Calculated properties

Within PBEsol, the (11-20) surface of VMo3Ga2C2 in P3m1 (7.5 Å film) is found to have a computed band gap of 0.00 eV.
Zr2RuOsFe2Sn2 in P-42m was studied in HISS, where its computed band gap equals 1.70 eV.